Calculated properties

* MgF2(110) surface, ligand transfer F* + Sn(acac)2 → acac* + SnF(acac), which hands acac to a top Mg atom (originally bonded to 5 F), 1.58 nm² cell: rev-vdW-DF2//r2SCAN+rVV10 (remark: not checked against measurements) relative energy of the most stable bound configuration found, referenced to the separated reactants -2.43 eV, ΔE_reaction, most strongly bound state found to noninteracting products 1.95 eV
* HfF4(100) surface, ligand transfer F* + BCl3 → Cl* + BFCl2, which hands Cl to a top Hf atom (originally bonded to 6 F; already with 1 Cl in place of as many F), 1.52 nm² cell: r2SCAN+rVV10 (remark: not checked against measurements) relative energy of the most stable bound configuration found, referenced to the separated reactants -1.05 eV, ΔE_reaction, most strongly bound state found to noninteracting products 0.98 eV